Computed values

When a neutral Si vacancy in CSi2O6 [C2] (36-atom cell, from the pure elements) is calculated with DFT (LDA) (remark: doubtful: it includes the strain energy of another functional's geometry), the formation energy is 15.6 eV.